detailed balance with unit sticking on rev-vdW-DF2 predicts that ZnCl2 adsorbed on Co(0001) (remark: this method missed its lab check on binding energies; some starts fell apart, so it may be short-lived) has a log10 of the desorption rate constant in s⁻¹ (200 °C) of -0.8, a log10 of the desorption rate constant in s⁻¹ (300 °C) of 1.9 and a log10 of the desorption rate constant in s⁻¹ (400 °C) of 3.8.
RPBE//rev-vdW-DF2 gives BBB adsorbed on Ru/Si-terminated CsCl-type RuSi(110) (remark: the same calculation in rev-vdW-DF2 missed its lab check; the surface itself rearranges) a formation energy (against BH3(g) and H2(g)) of -0.71 eV.
r²SCAN+rVV10 predicts that a slab model of the orthorhombic Pbcn HfO2 (100) surface (free-standing, 6 cation layers) (indexing cell 4.9 × 5.7 × 5.2 Å, biaxial strain: +3%, adsorbates: none) (remark: not checked against measurements) has an in-plane stress along the cell's 5.36 Å edge (of the equally strained bulk crystal, positive if tensile) of 6.61 GPa, an in-plane stress perpendicular to the cell's 5.36 Å edge (of the equally strained bulk crystal, positive if tensile) of 4.85 GPa, an in-plane shear stress magnitude along the cell's 5.36 Å edge (of the equally strained bulk crystal) of 0.00 GPa, a surface stress along the cell's 5.36 Å edge (positive if tensile) of -4.61 N/m, a surface stress perpendicular to the cell's 5.36 Å edge (positive if tensile) of -1.83 N/m and a magnitude of the shear surface stress along the cell's 5.36 Å edge of 0.00 N/m.
r2SCAN meta-GGA predicts that a N interstitial in cubic In2O3 (in the q = +3 charge state) has a Bader charge of O (mean over 2 atoms 1.3 Å from the defect's centre) of -0.73 e, a Bader charge of O (mean over 2 atoms 2.5 Å from the defect's centre) of -1.24 e, a Bader charge of In (one atom 2.7 Å from the defect's centre) of 1.90 e, a Bader charge of In (mean over 3 atoms 2.8 Å from the defect's centre) of 1.93 e, a Bader charge of O (mean over 2 atoms 2.8 Å from the defect's centre) of -1.26 e and a Bader charge of In (mean over 2 atoms 2.9 Å from the defect's centre) of 1.90 e.
PBE0-D3(BJ) gives the gas-phase reaction SnF(OH)3 → SnF(OH)2 + OH (remark: not checked against measurements) a bond dissociation enthalpy at 298 K of 349.0 kJ/mol and a reaction entropy at 298 K and 1 bar of 145 J/(mol K).
r2SCAN meta-GGA gives an In atom (with a share of the trapped electrons; neighbours O at 2.07, 2.19, 2.37, 2.37 and 2.46 Å; nearest metal Zn at 2.71 Å; 2.0 Å from the defect) at an O vacancy (charge 0; the missing O was bonded to 1 In and 3 Zn; nearest metals Zn at 1.7 Å, Zn at 1.9 Å, In at 2.0 Å, Zn at 2.5 Å and Ga at 3.5 Å) in amorphous InGaZnO4 (remark: a learned potential made the glass; it may ionize in a larger cell) a gain of s electrons in the atom's sphere (relative to the same atom without the defect) of 0.12.
r2SCAN meta-GGA predicts that an O atom (bonded to 3 In and 1 Zn; to 2 In and 1 Zn without the defect; 3.70 Å from the defect) at an O vacancy holding one H (charge +1; as H on metal; the missing O was bonded to 3 In and 1 Zn; nearest metals Zn at 1.7 Å, In at 2.2 Å, In at 2.5 Å, In at 2.6 Å and In at 3.4 Å) in amorphous phase of In-Ga-Zn-O with 3:1:2 cation stoichiometry (remark: such values missed their lab check; a learned potential made the glass; includes a lasting rearrangement of the glass) has a quadrupole coupling C_Q of ¹⁷O of 2.44 MHz and a field-gradient asymmetry η of 0.30.
ωB97X-D3(BJ) gives gaseous CuCl2 (name: copper dichloride) a harmonic wavenumber (mode 1 of 4 in ascending order) of 43 cm-1, a harmonic wavenumber (mode 2 of 4 in ascending order) of 116 cm-1, a harmonic wavenumber (mode 3 of 4 in ascending order) of 359 cm-1 and a harmonic wavenumber (mode 4 of 4 in ascending order) of 507 cm-1.
r²SCAN+rVV10//rev-vdW-DF2 gives the surface reaction CH2CH(ads) + O(ads) → C2H2(ads) + OH(ads) on Ru(10-15) (remark: not checked against measurements) a reaction energy (each species adsorbed separately) of -0.24 eV.
rev-vdW-DF2 gives lone lithium adatom on suspended monolayer 1H-TaS2 with one oxygen dopant replacing an S atom of the upper face (transition-state structure for through-plane migration across the sheet) a height above the sheet's mid-plane of -0.42 Å, a Bader charge of Li of 0.83 e, a Hirshfeld moment of Li of 0.00 μB, a net spin moment of 0 μB, a shortest Li-O distance of 1.89 Å and a shortest Li-S distance of 2.18 Å.
B2GP-PLYP-D3(BJ)//ωB97X-D3(BJ) gives the NH2⁺ + TaF4 + 2e⁻ fragmentation channel of gas-phase TaF4(NH2) under electron impact (remark: not checked against measurements) a thermochemical threshold energy at 0 K of 15.35 eV.
rev-vdW-DF2 gives the elementary step BH2OC(CH3)(CHC(CH3)(O))* → BHOC(CH3)(CHC(CH3)(O))* + H* over the Ir(111) slab (remark: the barrier may be far too high, as the path may not begin at the reactant's lowest pose; an earlier saddle may be higher) a B-H distance in the transition state (breaking bond) of 2.05 Å, a magnitude of the transition state's imaginary frequency (rigid slab) of 323 cm-1, a net Bader charge on the adsorbate in the transition state of -0.13 e and a zero-point correction to the forward barrier of -0.04 eV.
HSE06-D3//r²SCAN+rVV10 gives Hf(MeCp)2Me(OMe) adsorbed on Si(100)-(2×1), with one Cl on each dimer atom (0.42 intact molecules per nm²) (remark: not checked against measurements; at best metastable, as a reacted form is lower in r2SCAN+rVV10) an adsorption energy (negative if bound) of -0.66 eV.
PBEsol ΔSCF on r²SCAN+rVV10 geometries gives a C atom (in a molecule with no bond to the surface; bonded to 3 F and C) of intact adsorbed CF3COOH on α-cristobalite SiO2(101) surface with 4.9 single silanol groups per nm² (θ = 0.61 nm⁻²) (remark: not checked against measurements) a core-level C 1s binding-energy shift (relative to C bonded to 3 F and C in gaseous CF3COOH) of -0.55 eV.
HSE06 hybrid DFT gives interstitial Al in alpha-Al2O3 (defect charge 0, electron spin 1/2, point symmetry ~C3) (remark: the state is in doubt) a net spin on all the Al atoms of 0.65 electrons and a net spin on all the O atoms of 0.35 electrons.
r2SCAN meta-GGA predicts that cubic W (Im-3m) (tensile loading in the [110] direction, uniaxial stress state) has a lowest phonon frequency (over a small supercell's wavevectors without the translations, negative if imaginary, at 15% tensile strain) of 2.23 THz and a lowest phonon frequency (over a small supercell's wavevectors without the translations, negative if imaginary, at 20% tensile strain) of 1.02 THz.
r²SCAN ΔSCF on HSE06 geometries predicts that an O atom (bonded to 2 Si at 1.63 to 1.65 Å with an angle of 121°; 5.3 Å from the defect's centre; 1.9 Å into the Si from the interface) at interstitial H (charge -1; 0.7 Å into the Si from the interface) in a stack of Si4O5N2/Si(001) (remark: atoms' shifts narrowly missed their lab check; one small model of the interface; includes this model's interface dipole) has a core-level O 1s binding-energy shift (relative to the mean line inside the amorphous Si4O5N2 without the defect) of -1.65 eV.
r²SCAN-D4//ωB97X-D3(BJ) predicts that gaseous MoBr (name: molybdenum monobromide) (remark: not checked against measurements) has a vertical electron affinity of 1.13 eV, an adiabatic electron affinity of 1.31 eV and an anion vertical detachment energy of 1.48 eV.
RPBE//PBE0-D3(BJ) predicts that the gas-phase reaction AlH2(CH3) → AlH + CH4 (remark: not checked against measurements) has a reaction enthalpy at 298 K of 95.3 kJ/mol.
scalar-relativistic ωB97M-V predicts that the Na + Hf system (two neutral atoms in free space) (lowest state found, referenced to the free atoms) (remark: not checked against measurements) has an interaction energy (0.25 Å apart) of 7566.5 eV, an interaction energy (0.3 Å apart) of 4846.3 eV, an interaction energy (0.35 Å apart) of 3208.1 eV, an interaction energy (0.4 Å apart) of 2213.2 eV, an interaction energy (0.45 Å apart) of 1577.9 eV and an interaction energy (0.5 Å apart) of 1148.1 eV.
B3LYP-D4/C-PCM predicts that the second transition state in the aqueous cleavage of the Si-N bond of Si(NH2)3-NHSiH3 (a cluster model of silicon nitride) by F⁻ (3 further explicit waters, etchant at 1 mol/L, associative path; at this point: H transfer) has a Si-N distance (bond to the leaving group) of 1.984 Å and a magnitude of the imaginary frequency of 760 cm-1.
r²SCAN on HSE06 geometries gives a vacancy of Al next to interstitial H in wurtzite AlN (P63mc) (charge +1, spin 3/2, about Cs symmetry, nucleus: Al with 4 N at 1.87 to 1.88 Å, 1.88 Å from the atom with the most spin, mean of 2 alike, the higher in isotropic coupling's size of 2 such) (remark: a state with opposed spins is lower; the ground state is unsure; the isotropic part lacks core polarization) an isotropic ²⁷Al hyperfine coupling a of -9.80 MHz and an axial ²⁷Al hyperfine coupling b (A∥ = a + 2b) of 0.29 MHz.
HSE06//r²SCAN+rVV10 predicts that the removal of one surface atom as SiO(g) on Si0.5Ge0.5(100)-(2×1), with one Cl on each dimer atom, after adsorbing 19.6 O per nm² (1.23 nm² cell) (remark: not checked against measurements; a rebuilt layer, which a real surface needn't reach; an upper bound; one random arrangement of the alloy) has a removal energy (at the easiest site found, with any ligands taken from the surface) of 6.21 eV.
r²SCAN on r²SCAN+rVV10 geometries predicts that the reaction Si-O + NH3 → Si-NH2 + H-O of one molecule with one Si-O bond in a-Si4O5N2 (arithmetic mean across 3 typical bonds) (remark: barely checked against measurements; a learned potential made the glass; probably about 0.2 eV too low, to judge by coupled cluster on molecules; at some sites the attacked bond doesn't fully break) has a transition-state energy (relative to the free gas and the empty glass) of 2.53 eV and an activation barrier (from the molecule's lowest state beside the bond) of 2.25 eV.